Simulation summary

r2SCAN molecular dynamics run on Si [Fd-3m], struck Si lattice atom, E_PKA = 15.7 eV, single run, coordination 4 Si, 144-atom box, 0 K, recoil angle ≈3° to [100] and 52° to a PKA-to-neighbor bond vector, impact parameter b = 1.9 Å for Si 1.4 Å ahead finished: recoil atom kinetic energy after 3.26 fs = 14.94 eV, recoil atom kinetic energy after 5.51 fs = 13.73 eV, recoil atom kinetic energy after 7.86 fs = 12.21 eV, recoil atom kinetic energy after 11.67 fs = 9.99 eV, recoil atom kinetic energy after 17.34 fs = 8.17 eV, recoil atom kinetic energy after 24.99 fs = 7.60 eV
r2SCAN molecular dynamics run on SiC [P6_3mc], struck C lattice atom, 4H polytype, PKA on one of the inequivalent sites with 4 Si nearest neighbors, 192-atom supercell at 0 K, recoil along [-0.03 -0.97 1 0.8], 57° from the direction to a bonded neighbor, impact parameter 1.6 Å with the Si atom 4.1 Å ahead, single trajectory at a PKA energy of 22.6 eV finished: recoil atom kinetic energy after 24.24 fs = 3.47 eV, recoil atom kinetic energy after 37.08 fs = 1.27 eV, recoil atom kinetic energy after 54.68 fs = 0.07 eV, recoil atom kinetic energy after 82.63 fs = 0.13 eV, recoil atom kinetic energy after 121.73 fs = 0.43 eV, recoil atom kinetic energy after 182.28 fs = 0.71 eV
r2SCAN molecular dynamics run on SiO2, struck O lattice atom, α-quartz form, 0 K, 180-atom system, one knock-on event transferring 17.2 eV in the [1 -0.75 -0.25 0.2] direction to an atom with 2 bonded Si neighbours, aimed 66° away from one, initial line of flight missing the O site 3.0 Å ahead by 1.4 Å (remark: may be off, as a trajectory didn't conserve energy well) finished: recoil atom kinetic energy after 29 fs = 2.25 eV, recoil atom kinetic energy after 41.4 fs = 1.11 eV, recoil atom kinetic energy after 64.2 fs = 0.23 eV, recoil atom kinetic energy after 94.18 fs = 0.08 eV, recoil atom kinetic energy after 138.39 fs = 0.53 eV, recoil atom kinetic energy after 207.98 fs = 0.06 eV
r2SCAN molecular dynamics run on Al2O3, recoiling O atom, corundum structure, bonded to 4 Al, 190-atom cell at 0 K, kicked about 3° off [0001], 49° from pointing at a bonded neighbour, on a line that passes 0.3 Å from the O atom 4.3 Å ahead, one trajectory after a recoil of 35.7 eV finished: recoil atom kinetic energy after 2.74 fs = 32.88 eV, recoil atom kinetic energy after 3.88 fs = 30.33 eV, recoil atom kinetic energy after 5.69 fs = 25.44 eV, recoil atom kinetic energy after 8.42 fs = 18.29 eV, recoil atom kinetic energy after 12.56 fs = 12.59 eV, recoil atom kinetic energy after 18.56 fs = 7.27 eV
r2SCAN molecular dynamics run on SiGe [F-43m], recoiling Ge atom, bonded to 4 Si, 144-atom cell at 0 K, kicked about 3° off [100], 52° from pointing at a bonded neighbour, on a line that passes 1.8 Å from the Si atom 4.2 Å ahead, one trajectory after a recoil of 17.2 eV finished: recoil atom kinetic energy after 6.34 fs = 16.12 eV, recoil atom kinetic energy after 8.06 fs = 15.54 eV, recoil atom kinetic energy after 11.6 fs = 14.19 eV, recoil atom kinetic energy after 19.22 fs = 11.56 eV, recoil atom kinetic energy after 27.61 fs = 9.80 eV, recoil atom kinetic energy after 38.94 fs = 8.69 eV
r2SCAN molecular dynamics run on HfO2, recoiling O atom, monoclinic baddeleyite structure, axes a < b < c, β = 99°, bonded to 4 Hf, 192-atom cell at 0 K, kicked about 3° off [-100], 43° from pointing at a bonded neighbour, on a line that passes 1.2 Å from the O atom 2.2 Å ahead, one trajectory after a recoil of 20.6 eV (remark: may be off, as a trajectory didn't conserve energy well) finished: recoil atom kinetic energy after 313.05 fs = 0.05 eV, recoil atom kinetic energy after 470.55 fs = 0.05 eV
r2SCAN molecular dynamics run on AlN [P63mc], recoiling Al atom, wurtzite structure, bonded to 4 N, 192-atom cell at 0 K, kicked along [-0.7 1 -0.3 0.12], 50° from pointing at a bonded neighbour, on a line that passes 0.8 Å from the Al atom 3.0 Å ahead, one trajectory after a recoil of 39.1 eV finished: recoil atom kinetic energy after 3.36 fs = 36.34 eV, recoil atom kinetic energy after 4.72 fs = 34.24 eV, recoil atom kinetic energy after 7.54 fs = 29.74 eV, recoil atom kinetic energy after 10.54 fs = 24.04 eV, recoil atom kinetic energy after 16.61 fs = 13.83 eV, recoil atom kinetic energy after 24.52 fs = 7.91 eV
r2SCAN molecular dynamics run on Ge [Fd-3m], struck Ge lattice atom, 144-atom simulation box at 0 K, one trajectory at recoil energy 27.1 eV, 4 bonded Ge neighbours, knock-on along [0.69 1 -0.38] at 54° to the direction towards one of them, Ge atom 4.5 Å forward along the recoil axis and 1.3 Å off it finished: recoil atom kinetic energy after 59.95 fs = 10.58 eV, recoil atom kinetic energy after 88.25 fs = 7.53 eV, recoil atom kinetic energy after 133.49 fs = 0.08 eV, recoil atom kinetic energy after 200.87 fs = 0.10 eV, recoil atom kinetic energy after 299.93 fs = 0.17 eV, recoil atom kinetic energy after 443.25 fs = 0.85 eV